crystal & space group & system & theory & remark & result \\
\hline
zinc-blende CdTe & F-43m & P on Te's site next to interstitial H, in its lowest form at each charge & DD-r2SCAN & not checked against measurements & defect relaxation volume for q = 0 -4.1 Å³; slope of the defect formation energy versus biaxial strain in the (001) plane (tensile positive) for charge state 0 7 meV/%; minimum ∂E_form/∂ε over orientations, uniaxial tension along [110] with lateral relaxation, charge state 0 0 meV/%; maximum ∂E_form/∂ε over orientations, uniaxial tension along [110] with lateral relaxation, charge state 0 7 meV/% \\
HfO2 (hafnium oxide) & Pca21 & Ta_Hf–Sc_Hf center, in its lowest form at each charge & HSE06 & not checked against measurements & defect relaxation volume for q = 0 -2.9 Å³; slope of the defect formation energy versus biaxial strain in the (001) plane (tensile positive) for charge state 0 63 meV/%; strain coefficient of the formation energy for uniaxial stress along [100], tension positive, charge state q = 0 15 meV/% \\
B3 AlAs & - & Se_As, in its lowest form at each charge & HSE06 & not checked against measurements & relaxation volume ΔV_rel of the +1 charge state, Fermi energy at the valence band edge 0.9 Å³; relaxation volume ΔV_rel of the +1 charge state, Fermi energy at the conduction band edge -2.5 Å³; strain derivative of the defect formation energy, dE_f/dε, for biaxial tension in the (001) plane, q = +1, EF at the VBM -4 meV/%; formation energy strain slope, uniaxial tension ∥ [110], q = +1, EF − E_VBM = 0 -2 meV/% \\
MgO & Fm-3m & Ti on Mg's site next to a vacancy of O, in its lowest form at each charge & DD-r2SCAN & not checked against measurements & relaxation volume ΔV_rel of the +1 charge state, Fermi energy at the valence band edge 3.5 Å³; relaxation volume ΔV_rel of the +1 charge state, Fermi energy at the conduction band edge 13.9 Å³ \\
alpha-quartz SiO2 & P3221 & Li_i–Sn_Si center, in its lowest form at each charge & r2SCAN & not checked against measurements & defect relaxation volume for q = 0 33.0 Å³ \\
α-quartz GeO2 & P3121 & As_i, in the lowest form on its migration path & HSE06 & a rival form or path lies close; not checked against measurements & relaxation volume ΔV_rel of the -1 charge state, Fermi energy at the valence band edge 34.2 Å³; relaxation volume ΔV_rel of the -1 charge state, Fermi energy at the conduction band edge 25.2 Å³ \\
TiSi2 & Fddd & off-center Cl on Ti's site, with a the shortest axis and c the longest & r2SCAN & another form may be the real one; only metastable, as the same atoms are lower as a pair & defect relaxation volume (192-site supercell) 12.4 Å³; d_min(defect–Si) 2.23 Å; Δr(Cl), displacement of the defect atom from the site centre 1.07 Å; Bader charge of the Cl defect atom -0.97 e \\
Au & Fm-3m & Ta on Au's site next to a vacancy of Au, in the lowest form on its migration path & RPBE & the same calculation in PBEsol missed its lab check & trace of the relaxation volume tensor -7.7 Å³ \\
anatase TiO2 & I41/amd & interstitial Ag, in the lowest form on its migration path & PBEsol & not checked against measurements & relaxation volume ΔV_rel of the +2 charge state, Fermi energy at the valence band edge 10.9 Å³; relaxation volume ΔV_rel of the +2 charge state, Fermi energy at the conduction band edge 8.5 Å³ \\
4H-SiC & - & V_Si–V_C center, in its lowest form at each charge & r2SCAN & the spin is unsure; not checked against measurements & relaxation volume ΔV_rel of the +1 charge state, Fermi energy at the valence band edge 0.5 Å³; relaxation volume ΔV_rel of the +1 charge state, Fermi energy at the conduction band edge 0.9 Å³; strain derivative of the defect formation energy, dE_f/dε, for biaxial tension in the (001) plane, q = +1, EF at the VBM 37 meV/%; dE_f/dε for uniaxial stress ∥ [100] (ε > 0 in tension, q = +1, EF = E_VBM, min. over orientations) -6 meV/%; max ∂E_form/∂ε for [100] uniaxial stress, tension positive, maximum taken over orientations, charge state q = +1, εF = VBM 25 meV/% \\
hexagonal GaN & - & Fe_Ga–As_N center, in its lowest form at each charge & HSE06 & not checked against measurements & defect relaxation volume for q = 0 17.4 Å³; slope of the defect formation energy versus biaxial strain in the (001) plane (tensile positive) for charge state 0 -354 meV/%; strain coefficient of the formation energy for uniaxial stress along [100], tension positive, charge state q = 0 -120 meV/% \\
zinc-blende GaAs & F-43m & Re on Ga's site, in its lowest form at each charge & HSE06 & - & defect relaxation volume for q = 0 -1.2 Å³; slope of the defect formation energy versus biaxial strain in the (001) plane (tensile positive) for charge state 0 6 meV/%; strain coefficient of the formation energy for uniaxial stress along [110], tension positive, charge state q = 0 3 meV/% \\
sinoite (Si2N2O) & - & Cr_i, in the lowest form on its migration path & PBEsol & not checked against measurements & relaxation volume ΔV_rel of the +1 charge state, Fermi energy at the valence band edge -5.2 Å³; relaxation volume ΔV_rel of the +1 charge state, Fermi energy at the conduction band edge 5.2 Å³ \\
wurtzite BeO & P63mc & interstitial Cr, in the lowest form on its migration path & r2SCAN & not checked against measurements & defect relaxation volume for q = 0 21.1 Å³ \\
zircon-type HfSiO4 & - & V_O–S_O center, in the lowest form on its migration path & r2SCAN & not checked against measurements & defect relaxation volume for q = 0 7.0 Å³ \\
Ni-Al compound Ni3Al & Pm-3m & bound S–vacancy pair, with the vacancy on the Al site,, S next to 12 Ni & r2SCAN & run without spin, though r2SCAN would give the crystal moments; rough, from a coarse k-mesh & trace of the relaxation volume tensor 0.8 Å³ \\
diamond-cubic Ge & - & O_i, in the lowest form on its migration path & PBEsol & the same calculation in r2SCAN missed its lab check & defect relaxation volume for q = 0 13.2 Å³ \\
C-type Y2O3 & - & Sn_i, in the lowest form on its migration path & HSE06 & not checked against measurements & relaxation volume ΔV_rel of the +4 charge state, Fermi energy at the valence band edge 15.2 Å³; relaxation volume ΔV_rel of the +4 charge state, Fermi energy at the conduction band edge 33.8 Å³ \\
wurtzite AlN & P63mc & V_Al–S_N center, in its lowest form at each charge & HSE06 & not checked against measurements & relaxation volume ΔV_rel of the -2 charge state, Fermi energy at the valence band edge 11.9 Å³; relaxation volume ΔV_rel of the -2 charge state, Fermi energy at the conduction band edge -2.1 Å³; strain derivative of the defect formation energy, dE_f/dε, for biaxial tension in the (001) plane, q = -2, EF at the VBM -481 meV/%; dE_f/dε for uniaxial stress ∥ [100] (ε > 0 in tension, q = -2, EF = E_VBM, min. over orientations) -185 meV/%; max ∂E_form/∂ε for [100] uniaxial stress, tension positive, maximum taken over orientations, charge state q = -2, εF = VBM -164 meV/% \\
alpha-Al2O3 & - & Pt_Al, in its lowest form at each charge & r2SCAN & not checked against measurements & relaxation volume ΔV_rel of the -1 charge state, Fermi energy at the valence band edge 12.7 Å³; relaxation volume ΔV_rel of the -1 charge state, Fermi energy at the conduction band edge 4.7 Å³ \\
diamond cubic Si & Fd-3m & N on Si's site next to Se on Si's site, in its lowest form at each charge & HSE06 & - & defect relaxation volume for q = 0 -18.2 Å³; slope of the defect formation energy versus biaxial strain in the (001) plane (tensile positive) for charge state 0 140 meV/%; minimum ∂E_form/∂ε over orientations, uniaxial tension along [110] with lateral relaxation, charge state 0 -1 meV/%; maximum ∂E_form/∂ε over orientations, uniaxial tension along [110] with lateral relaxation, charge state 0 132 meV/% \\
cubic BAs & F-43m & interstitial Sn, in the lowest form on its migration path & r2SCAN & not checked against measurements & defect relaxation volume for q = 0 39.6 Å³ \\
cassiterite (SnO2) & - & Ni_Sn, in its lowest form at each charge & HSE06 & the spin is unsure; not checked against measurements & relaxation volume ΔV_rel of the -1 charge state, Fermi energy at the valence band edge -4.4 Å³; relaxation volume ΔV_rel of the -1 charge state, Fermi energy at the conduction band edge -13.2 Å³ \\
cubic In2O3 & - & Sn_In–Mg_In center, in its lowest form at each charge & DD-r2SCAN & not checked against measurements & relaxation volume ΔV_rel of the +1 charge state, Fermi energy at the valence band edge -5.4 Å³; relaxation volume ΔV_rel of the +1 charge state, Fermi energy at the conduction band edge 0.3 Å³ \\
WC-type TaN & - & V_Ta–Cr_Ta center, in the lowest form on its migration path & RPBE & not checked against measurements & trace of the relaxation volume tensor -8.0 Å³; site-projected magnetic moment at the solute, μ_solute 0.8 μ_B; change in total magnetic moment due to the defect 0.2 μ_B \\
beta-Ga2O3 & C2/m & Li on Ga's site next to Zn on Ga's site, in its lowest form at each charge & DD-r2SCAN & the pair may not be bound; not checked against measurements & relaxation volume ΔV_rel of the -2 charge state, Fermi energy at the valence band edge 6.2 Å³; relaxation volume ΔV_rel of the -2 charge state, Fermi energy at the conduction band edge -8.2 Å³ \\
hexagonal La2O3 & P-3m1 & N on O's site next to Zr on La's site, in its lowest form at each charge & DD-r2SCAN & not checked against measurements & relaxation volume ΔV_rel of the +3 charge state, Fermi energy at the valence band edge 3.7 Å³; relaxation volume ΔV_rel of the +3 charge state, Fermi energy at the conduction band edge 5.2 Å³ \\
Cu-Al compound CuAl & C2/m & F at a vacancy of Cu near Cu on Al's site, replacing one 2d Al atom, cell with β = 125° & r2SCAN & another form has nearly the same energy & defect relaxation volume (240-site supercell) 0.6 Å³; d_min(defect–Al) 1.79 Å; Bader charge of the F defect atom -1.03 e \\
wurtzite ZnO & P63mc & Ga on Zn's site next to Na on Zn's site, in its lowest form at each charge & DD-r2SCAN & not checked against measurements & defect relaxation volume for q = 0 4.1 Å³; slope of the defect formation energy versus biaxial strain in the (001) plane (tensile positive) for charge state 0 -61 meV/%; minimum ∂E_form/∂ε over orientations, uniaxial tension along [100] with lateral relaxation, charge state 0 -24 meV/%; maximum ∂E_form/∂ε over orientations, uniaxial tension along [100] with lateral relaxation, charge state 0 -12 meV/% \\
zinc-blende InP & F-43m & C on P's site next to a vacancy of P, in its lowest form at each charge & DD-r2SCAN & - & relaxation volume ΔV_rel of the +2 charge state, Fermi energy at the valence band edge 2.6 Å³; relaxation volume ΔV_rel of the +2 charge state, Fermi energy at the conduction band edge 30.6 Å³; min. slope of formation energy vs. (001) biaxial tensile strain across orientational variants of the defect, q = +2, EF = VBM -29 meV/%; maximum dE_f/dε over defect orientations for biaxial tensile strain in the (001) plane, q = +2, EF at the VBM -1 meV/%; dE_f/dε for uniaxial stress ∥ [110] (ε > 0 in tension, q = +2, EF = E_VBM, min. over orientations) -27 meV/%; max ∂E_form/∂ε for [110] uniaxial stress, tension positive, maximum taken over orientations, charge state q = +2, εF = VBM 0 meV/% \\
BN & F-43m & Ag_i, in the lowest form on its migration path & r2SCAN & not checked against measurements & defect relaxation volume for q = 0 24.7 Å³ \\
Pd2Al3 & P-3m1 & rearranged defect that replaces one Al with C & r2SCAN & - & defect relaxation volume (180-site supercell) -4.0 Å³; d_min(defect–Al) 1.96 Å; Bader charge of the C defect atom -2.54 e \\